## DyFe2Si2 (space group I4/mmm)
r2SCAN meta-GGA results
bulk modulus: 133 GPa

## RhPtZnIn (space group Pmmm)
r2SCAN meta-GGA results
bulk modulus: 180 GPa

## VMnNiS<sub>4</sub> (space group Imma)
r2SCAN meta-GGA results
bulk modulus: 81 GPa

## MoO<sub>2</sub>Cl<sub>2</sub>·H<sub>2</sub>O (space group Pmn2<sub>1</sub>)
r2SCAN+rVV10 results
bulk modulus: 25 GPa

## Zr8O2N3 (space group C2/m)
r2SCAN meta-GGA results
bulk modulus: 187 GPa

## RhMgY<sub>2</sub>O<sub>6</sub> (space group P2<sub>1</sub>/c)
r2SCAN meta-GGA results
bulk modulus: 179 GPa

## W<sub>5</sub>V<sub>4</sub>Ta (space group P4/mmm)
r2SCAN meta-GGA results
bulk modulus: 257 GPa

## Rb2UO2Cl4·2H2O (space group P-1)
r2SCAN meta-GGA results
bulk modulus: 15 GPa

## PdNiY<sub>2</sub> (space group P2<sub>1</sub>/m)
r2SCAN meta-GGA results
bulk modulus: 84 GPa

## PdAuF6 (space group P-1)
r2SCAN meta-GGA results
bulk modulus: 35 GPa

## IrBiTe (space group P2<sub>1</sub>3)
r2SCAN meta-GGA results
bulk modulus: 120 GPa

## Y<sub>8</sub>AsTe<sub>4</sub>S<sub>3</sub> (space group R-3m)
r2SCAN+rVV10 results
bulk modulus: 79 GPa